First-principles data

Formula	Symmetry	Theory	Result
LaRhGa	Pnma	r2SCAN	bulk elastic modulus 89 GPa
AgBi2Se3F	P21/m	r2SCAN	average QTAIM charge of Ag 0.40 e; average QTAIM charge of Bi 1.37 e; average QTAIM charge of Se -0.79 e; average QTAIM charge of F -0.78 e
Au8ZnAl2	C2/m	r2SCAN	Au 5d PDOS at E$_F$ (states/eV/Au atom) 0.049; Zn 3d PDOS at E$_F$ (states/eV/Zn atom) 0.004; Al 3p PDOS at E$_F$ (states/eV/Al atom) 0.26
AgPdF$_4$	I4/mcm	r2SCAN	density of electronic states at ε$_F$ 0.54 per eV per atom